Calculated properties

PbSn2Te3 [P-3m1] by PBEsol -> ΔE$_{f}$ -0.3 eV/atom
Ag$_{2}$TeI$_{6}$ [R$\bar{3}$, rhombohedral] by r2SCAN+D3(BJ) -> ΔE$_{f}$ -0.4 eV/atom
KFeAlH$_{6}$ [P312, trigonal] by RPA@r2SCAN -> ΔE$_{f}$ -0.2 eV/atom
RuPt$_{4}$NiGe$_{4}$ [Amm2, orthorhombic] by r2SCAN -> ΔE$_{f}$ -0.3 eV/atom
HfTaSi$_{3}$C$_{5}$ [Cm, monoclinic] by SevenNet-l3i5 (machine-learned potential) -> ΔE$_{f}$ -0.1 eV/atom
ordered Cd$_{0.6}$Zn$_{0.4}$Se$_{0.8}$Te$_{0.2}$ [R3m, rhombohedral] by BEEF-vdW -> ΔE$_{f}$ -0.6 eV/atom
Cu$_{2}$AgSb [P4/mmm, tetragonal] by PET-OMat-S (machine-learned potential) -> ΔE$_{f}$ 0.1 eV/atom
MnPt5Ga4 [P4/mmm] by MACE-MPA-0 (machine-learned potential) -> ΔE$_{f}$ -0.5 eV/atom
Cu4GeSb3 [Pm-3m] by GAM -> ΔE$_{f}$ 0.5 eV/atom
YCo [P6$_{3}$/mmc, hexagonal] by PET-OMat-S (machine-learned potential) -> ΔE$_{f}$ -0.2 eV/atom
Pt$_{3}$Se$_{4}$ [R$\bar{3}$m, rhombohedral] by rev-vdW-DF2 -> ΔE$_{f}$ -0.3 eV/atom
Sc2BiSbTe6 [Cm] by HSE06+D3(BJ) (remark: doubtful: it includes the strain energy of another functional's geometry) -> ΔE$_{f}$ -0.8 eV/atom
Nb$_{3}$Cr [P6$_{3}$/mmc, hexagonal] by PBEsol -> ΔE$_{f}$ 0.1 eV/atom
HfMnRhGe [F$\bar{4}$3m, cubic] by r2SCAN -> ΔE$_{f}$ -0.4 eV/atom
ordered Ga$_{0.6}$In$_{0.4}$ [R$\bar{3}$m, rhombohedral] by PBEsol -> ΔE$_{f}$ 0.1 eV/atom
Mn2CoSn3 [Cmmm] by AM05 (remark: doubtful: it includes the strain energy of another functional's geometry) -> ΔE$_{f}$ 0.0 eV/atom